According to r²SCAN, ordered AlP$_{0.2}$As$_{0.6}$Sb$_{0.2}$ (space group Imm2) (remark: doubtful) has a m$_{e}$* of 0.36 m_e.

According to TASK, Al$_{2}$CuSbSe$_{2}$ (space group I$\bar{4}$m2) has a m$_{e}$* of 0.24 m_e.